Simulation summary

According to HSE06 on r2SCAN geometries, an In atom (bonded to 6 O at 2.07 to 2.23 Å) in amorphous In-Ga oxide (In:Ga = 2:1) (defect-free, quenched sample 8) (remark: such values missed their lab check, which had only other elements; a learned potential made the glass) has a ¹¹⁵In NQCC (C_Q) of 180 MHz.
According to rev-vdW-DF2, the reaction Rh(acac)(cod)* → Rh(cod)* + acac* on Rh(111) precovered with 23.5 B per nm² (1.57 nm² cell, acac: acetylacetonate, cod: 1,5-cyclooctadiene) (remark: this method missed its lab check on clean surfaces' barriers; the surface itself rearranges; an adsorbed state may be short-lived; the layer has a lower arrangement that the search missed; the barrier may be far too high, as the path may not begin at the reactant's lowest pose; the saddle has no imaginary mode on a rigid slab; the search may have missed a lower arrangement of the layer; DFT didn't follow the whole path; the saddle is mainly another motion than the bond's breaking) has a reaction barrier measured from the adsorbed reactant of 0.47 eV.
According to optB88-vdW//rev-vdW-DF2, SiCl4* → SiCl3* + Cl*, Co/Si-terminated CoSi(100), 1.3 iPr-amd nm⁻² precoverage (1.56 nm² cell, iPr-amd: N,N'-diisopropylacetamidinate) (remark: the same calculation in rev-vdW-DF2 missed its lab check on clean surfaces' barriers; DFT didn't follow the whole path; the clean surface's cell may differ in width) has a transition-state energy relative to that on the clean surface, both referenced to the gas phase of -0.01 eV.
According to HSE06 ΔSCF, an O atom (bonded to 4 Hf at 2.13 to 2.25 Å; 3.0 Å from the defect's centre; 2.7 Å into the monoclinic HfO2 from the interface) at an O vacancy (charge 0; 3.5 Å into the monoclinic HfO2 from the interface) in a stack of m-HfO2(001) on a-SiO2 (remark: atoms' shifts narrowly missed their lab check; one small model of the interface) has a ΔBE of O 1s (reference: mean line inside monoclinic HfO2, defect absent) of 0.49 eV.